porous OSG low-k dielectric (SiCOH) with Si:CH3 = 3:2 (represented by Si₂₇C₁₈O₄₅H₅₄), reaction Si-CH3 + CH3OH → Si-OCH3 + CH4 of one molecule with one Si-CH3 bond, at one 1.84 Å Si–C linkage selected for a low-energy saddle point, target Si bonded to 3 O and 1 C, leaving C to 3 H and 1 Si, with Si–C–X angles of 111°, 111° and 112° by PBE0-D3(BJ) on r2SCAN+rVV10 geometries (remark: the glass is a bond-switching model) -> calculated gap of the cell at Γ (before the molecule comes) 7.70 eV, calculated gap of the cell at Γ (with the molecule beside it, before it reacts) 6.65 eV, calculated gap of the cell at Γ (at the transition state) 6.58 eV, calculated gap of the cell at Γ (in the product) 7.51 eV
Si₂N₂O (amorphous), reaction Si-N + CH3OH → Si-OCH3 + H-N of one molecule with one Si-N bond, N bound to 3 Si is displaced from Si with 1 O and 3 N ligands, at a single representative 1.75 Å bond forming Si–N–Si angles of 87° and 134° by r2SCAN+rVV10 (remark: a learned potential made the glass; the attacked bond doesn't fully break) -> calculated gap of the cell at Γ (at the transition state) 4.13 eV, calculated gap of the cell at Γ (in the product) 3.99 eV
InGaZnO₄ (amorphous), reaction Ga-O + CH3OH → Ga-OCH3 + H-O of one molecule with one Ga-O bond, representative 1.86 Å Ga–O bond, attacked Ga with 5 O neighbours, leaving O with 2 Ga, 1 In, 1 Zn at 91°, 100°, 158° to the bond by PBE0-D3(BJ) on r2SCAN+rVV10 geometries (remark: a learned potential made the glass; the attacked bond doesn't fully break) -> calculated gap of the cell at Γ (at the transition state) 3.06 eV, calculated gap of the cell at Γ (in the product) 2.98 eV
GeS₂ (amorphous), reaction S-S + HCl → S-Cl + H-S of one molecule with one S-S bond, selected S–S bond, r = 2.05 Å, low TS energy, attacked S bound to 1 S and 1 Ge, leaving S bound to 1 S and 1 Ge at 100° to the bond by PBE0-D3(BJ) on r2SCAN+rVV10 geometries (remark: a learned potential made the glass) -> calculated gap of the cell at Γ (before the molecule comes) 3.29 eV, calculated gap of the cell at Γ (with the molecule beside it, before it reacts) 3.28 eV
organosilicate glass (SiCOH) with CH2 as a quarter of its bridges (modelled as Si32C16O48H32), reaction Si-C + CH3OH → Si-OCH3 + H-C of one molecule with one Si-C bond, at one 1.85 Å bond picked as typical, with the attacked Si bonded to 2 O and 2 C, and the leaving C to 2 H and 2 Si at angles of 109°, 109° and 110° to the bond by PBE0-D3(BJ) on r2SCAN+rVV10 geometries (remark: the glass is a bond-switching model) -> calculated gap of the cell at Γ (before the molecule comes) 7.13 eV, calculated gap of the cell at Γ (with the molecule beside it, before it reacts) 7.22 eV, calculated gap of the cell at Γ (at the transition state) 7.10 eV, calculated gap of the cell at Γ (in the product) 7.17 eV
Al₂SiO₅ (amorphous), reaction Al-O + NH3 → Al-NH2 + H-O of one molecule with one Al-O bond, single representative site, r(Al–O) = 1.8 Å, 4 O on the attacked Al, 1 Si + 2 Al on the leaving O, angles to the bond 92°/138° by PBE0-D3(BJ) on r2SCAN+rVV10 geometries (remark: a learned potential made the glass) -> calculated gap of the cell at Γ (before the molecule comes) 6.51 eV, calculated gap of the cell at Γ (with the molecule beside it, before it reacts) 6.51 eV, calculated gap of the cell at Γ (at the transition state) 6.46 eV, calculated gap of the cell at Γ (in the product) 6.34 eV
La₂Si₂O₇ (amorphous), reaction La-O + HCl → La-Cl + H-O of one molecule with one La-O bond, single 2.43 Å bond chosen for low E_TS, 9 O around the attacked La, 1 Si and 2 La around the leaving O, whose other bonds make 103° and 110° with this one by PBE0-D3(BJ) on r2SCAN+rVV10 geometries (remark: a learned potential made the glass) -> calculated gap of the cell at Γ (before the molecule comes) 6.68 eV